DFT results

[HISS] an Al vacancy near the interface of SiO2 on the polar faces of Al0.25Ga0.75N, 3.9 Å into the Al0.25Ga0.75N from interface 2, the N face, (000-1), of Al0.25Ga0.75N against SiO2, at a site bonded to 4 N (remark: one site in one model; shallow levels aren't counted; the defect moves or rebonds away from this site; a broken-symmetry spin state): equilibrium charge state with EF = E_VBM of Al₀.₂₅Ga₀.₇₅N = 4 e, q(EF = E_CBM), Al₀.₂₅Ga₀.₇₅N = -3 e
[HISS] •N≡Si2Ga dangling bond with an added H, near the interface of Si₃N₄ on polar-face Al₀.₂₅Ga₀.₇₅N, 1.1 Å into the amorphous Si3N4 from interface 1, the metal face, (0001), of Al0.25Ga0.75N against Si3N4 (remark: one site in one model; shallow levels aren't counted; a lower structure may be missing; the carrier is trapped on other atoms nearby): equilibrium charge state with EF = E_VBM of Al₀.₂₅Ga₀.₇₅N = 1 e, q(EF = E_CBM), Al₀.₂₅Ga₀.₇₅N = 0.00 e